Simulation summary

HfO2:Y,H (Pbcn, Y cation fraction 3.12%, H anion fraction 1.56%), stress-free, Hf31YO63H SQS supercell, one configuration
functional: r2SCAN+rVV10
remark: not checked against measurements
shortest edge of the pseudocubic cell: 4.922 Å
middle edge of the pseudocubic cell: 5.204 Å
longest edge of the pseudocubic cell: 5.698 Å

bare cubic TaN(100), distorted, F atom (bonded to W, and to Ta of the surface; F-W 2.10 Å, F-surface Ta 2.13 Å; one of 4 alike) of intact adsorbed WF6, coverage 0.65 per nm²
functional: RPBE ΔSCF on r2SCAN+rVV10 geometries
remark: its lab check passed, but had no case like this; the thin slab distorts; the surface is metastable, as it has a lower form; a lower magnetic state wasn't used; the slab is probably too thin, so it may be 0.4 eV off; a bond of the surface opens
core-level F 1s binding energy (from the Fermi level, calibrated to one measured line): 685.23 eV

HfSiO4 (I41/amd), P on Si's site next to Y on Hf's site, charge 0, atom: Y with 8 O at 2.22 to 2.43 Å, part of the defect
functional: PBEsol ΔSCF on r2SCAN geometries
remark: such values missed their lab check, which had only other elements
core-level Y 3d binding-energy shift (relative to Y on Hf's site at charge -1): 0.47 eV

OsAl (Pm-3m), V_Al–P complex, P adjacent to 8 Os and 6 Al
functional: PBEsol on rescaled r2SCAN geometries
remark: not checked against measurements; the lone vacancy reconstructs, with one Os atom moved from its own site to a site of Al
binding energy of interstitial P to the vacancy (positive if they attract, without zero-point energy): 6.65 eV
binding energy of interstitial P to the vacancy (positive if they attract, with zero-point energy from r2SCAN): 6.70 eV

bare silicon (001) surface with a 2×1 reconstruction, band of the Si-H stretch of SiH bonded to B, two Si and Sn (one mode per cell) at the reacting site after the step BH3(g) → BH2* + H* (at the two atoms of one dimer (bare Si and bare Sn)), cell area 2.4 nm²
functional: PBEsol
remark: the product may have lower forms
mean length of the stretching bonds: 1.522 Å

a-In-Zn-O (cation ratio In:Zn = 2:1), O atom (bonded to 2 In and 1 Zn; 3.34 Å from the defect) at an O vacancy holding one H (charge +1; as H on metal; the missing O was bonded to 3 In and 1 Zn; nearest metals In at 2.1 Å, In at 2.2 Å, In at 2.5 Å, Zn at 2.7 Å and In at 3.6 Å)
functional: LAK on r2SCAN geometries
remark: such values missed their lab check; a learned potential made the glass; includes a lasting rearrangement of the glass
quadrupole coupling C_Q of ¹⁷O: 4.49 MHz

a shorted capacitor of wurtzite Al0.67Sc0.33N (0001) between Mo(110) electrodes, 8 cation planes thick, ordered alloy with zigzag chains of the rarer cation, bcc Mo strained to fit the film, abrupt single-domain model, with 1/3 N removed and 1/3 O added for each outermost cation at its top interface, polarized toward the top interface
functional: PBEsol on r2SCAN+rVV10 geometries
remark: not checked against measurements
out-of-plane electric field in the film (negative if it opposes the polarization): -0.8 MV/cm

reaction Ir(MeCp)(chd)* → Ir(chd)* + (MeCp)* on Ir(211) precovered with 7.7 NH per nm², 1.82 nm² cell, chd: 1,3-cyclohexadiene
functional: harmonic transition-state theory on RPBE//rev-vdW-DF2
remark: the barrier may be far too high, as the path may not begin at the reactant's lowest pose; may be too fast, as any rise to the separated fragments isn't counted
log10 of the reaction probability per collision from the gas (300 °C, if the layer doesn't block it): -29.3

Ru(0001)-(2×2)-O (hcp hollow, 1/4 ML), band of the symmetric Ru-O stretch of O bonded to Al and three Ru (one mode per cell) at the reacting site after the step AlMe3 → AlMe2* + Me*, cell area 1.0 nm²
functional: r2SCAN+rVV10
remark: such values missed their lab check in r2SCAN+rVV10; the product may have lower forms
harmonic wavenumber: 436 cm-1
harmonic wavenumber with D in place of H: 427 cm-1

V_Si close to the interface between nitrided SiO2 and the polar faces of 4H-SiC, 5.8 Å into the 4H-SiC from interface 1, the Si face, (0001), of 4H-SiC against nitrided SiO2, at a site bonded to 4 C
functional: HSE06
remark: one site in one model; the defect moves or rebonds away from this site; this method missed its lab check
transition level above valence band of 4H-SiC (0/-1): 2.09 eV
transition level below conduction band of 4H-SiC (0/-1): 1.04 eV
transition level above valence band of amorphous SiO2 (0/-1): 4.59 eV
transition level below conduction band of amorphous SiO2 (0/-1): 2.89 eV

wurtzite aluminum nitride, Ca_Al–Hf_Al pair, charge -1, spin 1/2, about C1 symmetry, nucleus: Ca with 4 N at 2.19 to 2.24 Å, part of the defect, 3.11 Å from the atom with the most spin
functional: DD-PBE0 on HSE06 geometries
quadrupole coupling eQVzz/h of ⁴³Ca: 1.40 MHz
net spin on the atom (in its Voronoi cell): 0.052 electrons

wurtzite gallium nitride, Zn_Ga–Vac_N pair, charge +1, spin 1/2, about Cs symmetry, nucleus: Ga with 4 N at 1.93 to 1.99 Å, 6.24 Å from the atom with the most spin
functional: r2SCAN on HSE06 geometries
remark: this charge is never the stable one; rough, as it's sensitive to the k-mesh; the isotropic part lacks core polarization; in a test radical the isotropic part was over 25% off the all-electron value
isotropic ⁶⁹Ga hyperfine coupling a: 27.0 MHz
axial ⁶⁹Ga hyperfine coupling b (A∥ = a + 2b): 1.26 MHz

Pt(PF3)4 adsorbate on Pt(111)
functional: optB88-vdW//rev-vdW-DF2
remark: the same calculation in rev-vdW-DF2 missed its lab check
adsorption energy (negative if bound): -0.80 eV
formation energy (against Pt(s), HF(g), PH3(g) and H2(g)): -8.58 eV

gas-phase dissociation Pt(CO)2(NMe3) → Pt(CO)(NMe3) + CO
functional: r2SCAN-D4//ωB97X-D3(BJ)
remark: not checked against measurements
bond dissociation energy at 0 K: 0.94 eV

hydrogenated amorphous SiC with 42 atomic percent hydrogen (simulated as Si40C44H60), reaction Si-Si + H2S → Si-SH + H-Si of one molecule with one Si-Si bond, at one 2.39 Å bond picked for a low product, with the attacked Si bonded to 2 C and 2 Si, and the leaving Si to 1 H, 2 C and 1 Si at angles of 98°, 116° and 116° to the bond
functional: r2SCAN+rVV10
remark: this method missed its lab check on reaction energies; the glass is a bond-switching model
free energy of reaction (each gas at 1 bar, 25 °C): 0.56 eV
free energy of reaction (each gas at 1 bar, 400 °C): 1.19 eV
free energy of reaction (each gas at 1 bar, 900 °C): 1.99 eV

amorphous In-Ga-Zn-O (In:Ga:Zn = 5:1:6), O atom (bonded to 3 In and 1 Zn; 3.53 Å from the defect) at an O vacancy (charge +2; the missing O was bonded to 2 In and 2 Zn; nearest metals In at 2.2 Å, Zn at 2.5 Å, Zn at 2.5 Å, Zn at 2.9 Å and Zn at 3.2 Å)
functional: HSE06 on r2SCAN geometries
remark: such values missed their lab check; a learned potential made the glass; includes a lasting rearrangement of the glass; the sign means little, as η is near 1
quadrupole coupling C_Q of ¹⁷O: 3.01 MHz

bond cleavage in SiH3N(CH3)2* giving SiH2N(CH3)2* + H* on Si-terminated C54-TiSi2(111) after preadsorption of 8.8 Br atoms nm⁻², surface cell area 1.36 nm²
functional: optB88-vdW//rev-vdW-DF2
remark: the same calculation in rev-vdW-DF2 missed its lab check on clean surfaces' barriers; the layer has a lower arrangement that the search missed; the surface itself rearranges; the search may have missed a lower arrangement of the layer; may include a further rebuilding of the surface; the layer is metastable; it binds differently on the clean surface
energy of the transition state less that on the clean surface, both relative to the gas: 1.79 eV

the aqueous cleavage of the Si-O bond of Si(OH)3-OAs(OH)2 (a cluster model of arsenic-doped oxide) by H3PO4 with H3O⁺, 3 further explicit waters, etchant at 1 mol/L, its parts already together, associative path
functional: PBE0-D3(BJ)/SMD//B3LYP-D4
remark: this method missed its lab check; a structure keeps a stray imaginary mode
Gibbs energy of the reactant complex relative to the separated reactants (25 °C): 2.5 kJ/mol

baddeleyite (zirconia), Si_Zr–O_i pair, charge -1, spin 1/2, about C1 symmetry, nucleus: Zr with 8 O at 2.07 to 2.40 Å, 2.26 Å from the atom with the most spin
functional: HSE06
remark: this charge is never the stable one; the isotropic part is numerically unsure by about 3 MHz; the isotropic part lacks core polarization
principal ⁹¹Zr hyperfine value (smallest in size): 11.1 MHz
principal ⁹¹Zr hyperfine value (middle in size): 11.5 MHz
principal ⁹¹Zr hyperfine value (largest in size): 12.4 MHz

bare TiN(100), reaction AlMe2Cl → AlMeCl* + Me* (dissociative adsorption), 1.16 nm² cell
functional: r2SCAN+rVV10
remark: its electronic state is in doubt
Al-C distance at the transition state (a bond that the reaction breaks): 3.23 Å
lower bound on the transition state's imaginary frequency: 132 cm-1

gas-phase ion-pair formation e⁻ + InMe2(SiMe3) → InMe2⁻ + SiMe3⁺ + e⁻
functional: CCSD(T)//ωB97X-D3(BJ)
remark: not checked against measurements
thermochemical threshold energy at 0 K: 7.62 eV

uncovered Al(111) surface, reaction Ti(NMe2)3* → Ti(NMe2)2* + NMe2* (further dissociation; following Ti(NMe2)4 → Ti(NMe2)3* + NMe2*; the grafted Ti is bonded to three Al of the surface), 1.10 nm² surface cell
functional: rev-vdW-DF2//r2SCAN+rVV10
remark: not checked against measurements; a structure isn't fully relaxed
activation barrier: 0.70 eV
reverse barrier: 0.00 eV

pre-reaction complex of the gas-phase protolysis MoOCl2F2 + HF → MoOClF3 + HCl, S = 0
functional: PW6B95-D3(BJ)//ωB97X-D3(BJ)
remark: not checked against measurements
enthalpy at 298 K relative to the separated reactants: -26.4 kJ/mol

aqueous conversion of [Sr(C2H4NO2)(OH)(H2O)6] (distorted dodecahedral, singlet, ligand bound by 1 carboxyl O) to [Sr(C2H4NO2)(OH)(H2O)4] (octahedral, singlet, ligand bound by 1 carboxyl O), balanced by liquid water; ligand, in any protonation state: glycinate
functional: PBE0-D3(BJ)/SMD//B3LYP-D4 with no outer waters
remark: not checked against measurements
standard Gibbs energy change at 25 °C: 4.9 kJ/mol